First-principles data

Cl-passivated 2×1 Si(100) surface with each dimer atom capped by a single Cl, one impact of a neutral 75 eV Ar atom, incident along the normal, aimed at a point 0.1 Å from the highest Si atom, on a line that passes 0.75 Å from Cl 1.9 Å above the top and 0.10 Å from Si at the top, slab at 0 K, at the moment of the greatest force on the projectile by PBEsol on r2SCAN geometries (remark: not checked against measurements; one trajectory, not a mean) → E_pot − E_pot(slab at rest, projectile at ∞) 24.89 eV
α-quartz SiO2(0001) with 9.7 geminal silanols per nm², after 6.3 exchanges per nm² of OH for F, one impact of a neutral 25 eV Ar atom, incident along the normal, on a line that passes 0.42 Å from F at the top and 1.70 Å from H 0.1 Å below the top, slab at 0 K, at the moment of the greatest force on the projectile by PBEsol on r2SCAN geometries (remark: not checked against measurements; one trajectory, not a mean) → E_pot − E_pot(slab at rest, projectile at ∞) 8.97 eV
aminated monoclinic HfO2(001), with 3.8 bridging NH2 and 3.8 bridging OH per nm², after adding 3.8 HF per nm², one impact of a neutral 50 eV Ar atom, incident along the normal, on a line that passes 0.12 Å from F 0.3 Å above the top and 1.94 Å from Hf 0.8 Å below the top, slab at 0 K, at the moment of the greatest force on the projectile by r2SCAN (remark: not checked against measurements; one trajectory, not a mean) → E_pot − E_pot(slab at rest, projectile at ∞) 17.94 eV